Calculated properties

HSE06 run on GaN, As–vacancy defect pair (AsN–VGa), charge -2, spin 1/2, about Cs symmetry, nucleus: Ga with 3 N at 1.94 to 1.97 Å and 1 As at 2.37 Å, 2.37 Å from the atom with the most spin (remark: the isotropic part lacks core polarization) finished: principal ⁶⁹Ga hyperfine value (smallest in size) = 62.8 MHz, principal ⁶⁹Ga hyperfine value (middle in size) = 63.6 MHz, principal ⁶⁹Ga hyperfine value (largest in size) = 94.7 MHz